Simulation summary

the elementary step CHC* + O* → C2* + OH* on Rh(211) was studied in rev-vdW-DF2 (remark: this method missed its lab check), where its activation barrier from the separately adsorbed reactants equals 2.04 eV. A Zn atom (bonded to 5 O; to 4 O without the defect; 2.40 Å from the defect) at interstitial H (charge -1; as a hydroxyl; nearest metals Zn at 2.4 Å, Zn at 2.5 Å, In at 2.7 Å, In at 2.8 Å and Ga at 3.2 Å) in amorphous InGaZnO4 generated with a cooling rate of 270 K/ps was studied in DFT-r2SCAN (remark: such values missed their lab check; a learned potential made the glass; metals trap two of the electrons, and in HSE06 such forms are almost never as stable as charge +1), where its quadrupole coupling C_Q of ⁶⁷Zn equals 19.1 MHz and its field-gradient asymmetry η equals 0.30. An O atom (bonded to 2 In and 1 Ga at 1.83 to 2.15 Å) in a-InGaZnO (In:Ga:Zn = 2:2:1) (defect-free quenched configuration #4) was studied in DFT-r2SCAN (remark: such values missed their lab check; a learned potential made the glass), where its quadrupole coupling C_Q of ¹⁷O equals -4.63 MHz and its field-gradient asymmetry η equals 0.88. Within harmonic transition-state theory on rev-vdW-DF2, the reaction SiCl2N(CH3)2* → SiClN(CH3)2* + Cl* on Si-terminated ZrSi2(021) (axes c < a < b) (remark: this method missed its lab check on barriers; the barrier may be too low, as DFT didn't follow the whole path) is found to have a log10 of the forward rate constant in s⁻¹ (200 °C) of 9.1, a log10 of the forward rate constant in s⁻¹ (300 °C) of 9.5, a log10 of the forward rate constant in s⁻¹ (400 °C) of 9.8 and a log10 of the backward rate constant in s⁻¹ (300 °C, per site at unit coverages) of 5.3. Within a mean-field microkinetic model on RPBE//rev-vdW-DF2 (worse than guessing on published processes), thermal ALD of Mo on Mo(321) from Mo((CH3)3CN)2(N(CH3)2)2, then O3, then H2 (doses: 10 Pa for 2 s then 100 Pa for 10 s then 100 Pa for 10 s, with 5 s purges) (remark: this model missed its lab check; every site acts as a step edge in the model; the model has no sink for the precursor's carbon, so any that stays limits growth; saturation is unsure, as dense layers rebuild the surface; no growth of Mo, with solid Mo4O11 favoured; that may be false, as this functional puts deposition too far uphill) is found to have a net Mo growth per cycle (100 °C) of 0.00 atoms/nm², a net Mo growth per cycle (200 °C) of 0.00 atoms/nm² and a net Mo growth per cycle (300 °C) of 0.00 atoms/nm². Within RPBE//rev-vdW-DF2, the bond scission of adsorbed CHC(O)CHCO that gives CC(O)CHCO* and H* on ruthenium (10-11) (remark: not checked against measurements) is found to have a reaction energy (each species adsorbed separately) of -0.30 eV. Cleavage through a sheet of Si on Al sites in the (111) plane of Al (Fm-3m) (3.63 Si per nm² or 1 per 4 primitive cells of the plane, neutral cell, cut between atomic planes 2.30 Å apart) was studied in DFT-r2SCAN (remark: this method missed its lab check), where its change in the relaxed work of separation per Si atom (its segregation energy from the crystal to the new surface, negative if it embrittles) equals -0.17 eV and its relative change in the relaxed work of separation (from the pure crystal's) equals -5.1 %. the bcc Mo(110) / I4/mmm Al4Ca(100) junction (stacking from bottom to top, 21:3 coincidence cell, strain ≤ 0.8%, close-packed rows rotated by 9° from one crystal to the next) was studied in DFT-r2SCAN (remark: this method missed its lab check; an idealized interface), where its work of adhesion (between the lower Mo and the upper Al4Ca) equals 3.06 J/m². Within RPBE on rescaled rev-vdW-DF2 geometries, Al in place of one Si atom in the top plane of the Si-terminated C54-TiSi2(111) surface (axes a < b < c) (remark: the same calculation in rev-vdW-DF2 missed its lab check on pure metals; the clean surface is partly reconstructed) is found to have a substitution energy (Al taken from solid Al, Si returned to solid Si) of 0.32 eV and a segregation energy (from the like site 4.4 Å deep, negative if this site is favored) of 0.04 eV. the reactant complex of the gas-phase ligand exchange Pt(CH3)2(cod) + AlH3 → PtH(CH3)(cod) + AlH2(CH3) (singlet; cod: 1,5-cyclooctadiene) was studied in PW6B95-D3(BJ)//ωB97X-D3(BJ) (remark: not checked against measurements), where its enthalpy at 298 K relative to the separated reactants equals -77.8 kJ/mol. Sr3In4Pb (Cmcm) (relaxed using the r2SCAN functional, a the shortest axis and c the longest) was studied in DFT-HSE06, where its product ρλ of resistivity and mean free path (constant mean free path, along a) equals 51.0 ×10⁻¹⁶ Ω m², its product ρλ of resistivity and mean free path (constant mean free path, along b) equals 87.2 ×10⁻¹⁶ Ω m², its product ρλ of resistivity and mean free path (constant mean free path, along c) equals 142 ×10⁻¹⁶ Ω m² and its product ρλ of resistivity and mean free path (constant mean free path, from the conductivity's mean over directions) equals 78.7 ×10⁻¹⁶ Ω m². The reaction N-H* + MoO2Cl2 → N-MoO2Cl* + HCl at a full inhibitor layer of butyltrihydroxysilane (bound by Si(nBu)(OH)3 + NH2* → SiC4H11O3* + NH3; 3.4 per nm²) on amorphous Si3N4, surface groups: 4.3 NH2/nm² + 4.3 NH/nm² (1.16 nm² of surface per supercell) was studied in HSE06-D3(BJ)//r2SCAN+rVV10 (remark: not checked against measurements; its edge-sharing tetrahedra may be unusually reactive; one patch of a glass that a learned potential made; other bonds change too; the slab has a lower form), where its reaction energy (from the separated reactants to the adsorbed products) equals 0.45 eV.